DFT results

Within r²SCAN, rhombohedral Y₂AgF₇ in R3̄m, rhombohedral is found to have a ratio of bulk modulus to shear modulus of 2.58, a longitudinal sound velocity of 4.98 km/s, a shear sound velocity of 2.52 km/s, an average acoustic velocity of 2.82 km/s, a Debye temperature θD of 344 K and a minimum lattice thermal conductivity of 0.93 W m-1 K-1. Within r²SCAN, orthorhombic CoNb₂S₄ in Pnnm, orthorhombic is found to have a ratio of bulk modulus to shear modulus of 1.41, a longitudinal sound velocity of 6.09 km/s, a shear sound velocity of 3.67 km/s, an average acoustic velocity of 4.06 km/s, a Debye temperature θD of 473 K and a minimum lattice thermal conductivity of 1.1 W m-1 K-1. Within r²SCAN, YCo2RuC in P4/mmm (remark: metallic, and in good metals electrons carry most of the heat) is found to have a ratio of bulk modulus to shear modulus of 1.92, a longitudinal sound velocity of 5.93 km/s, a shear sound velocity of 3.29 km/s, an average acoustic velocity of 3.66 km/s, a Debye temperature θD of 465 K and a minimum lattice thermal conductivity of 1.3 W m-1 K-1. tetragonal MoFeRhPt in I4̄m2, tetragonal was studied in r²SCAN (remark: metallic, and in good metals electrons carry most of the heat), where its ratio of bulk modulus to shear modulus equals 1.98, its longitudinal sound velocity equals 5.64 km/s, its shear sound velocity equals 3.10 km/s, its average acoustic velocity equals 3.46 km/s, its Debye temperature θD equals 426 K and its minimum lattice thermal conductivity equals 1.1 W m-1 K-1. Within r²SCAN, Hf9W4Co in P63/mmc (remark: metallic, and in good metals electrons carry most of the heat) is found to have a ratio of bulk modulus to shear modulus of 2.53, a longitudinal sound velocity of 4.02 km/s, a shear sound velocity of 2.04 km/s, an average acoustic velocity of 2.29 km/s, a Debye temperature θD of 253 K and a minimum lattice thermal conductivity of 0.62 W m-1 K-1. Sc5NiCu4 in P4/mmm was studied in r²SCAN (remark: metallic, and in good metals electrons carry most of the heat), where its ratio of bulk modulus to shear modulus equals 2.24, its longitudinal sound velocity equals 5.45 km/s, its shear sound velocity equals 2.88 km/s, its average acoustic velocity equals 3.22 km/s, its Debye temperature θD equals 376 K and its minimum lattice thermal conductivity equals 0.96 W m-1 K-1. Within r²SCAN, CoNiZnAl in P4mm (remark: metallic, and in good metals electrons carry most of the heat) is found to have a ratio of bulk modulus to shear modulus of 1.79, a longitudinal sound velocity of 6.07 km/s, a shear sound velocity of 3.44 km/s, an average acoustic velocity of 3.82 km/s, a Debye temperature θD of 502 K and a minimum lattice thermal conductivity of 1.4 W m-1 K-1. monoclinic RbVF₄·2H₂O in C2/c, monoclinic was studied in r2SCAN+U, where its ratio of bulk modulus to shear modulus equals 2.32, its longitudinal sound velocity equals 3.66 km/s, its shear sound velocity equals 1.91 km/s, its average acoustic velocity equals 2.14 km/s, its Debye temperature θD equals 281 K and its minimum lattice thermal conductivity equals 0.81 W m-1 K-1.